{"formula": "MoSeTe", "sg": "C2/m", "case": "sheet, 2 layers", "xc": "LDA", "electron affinity (EA) [eV]": 4.1}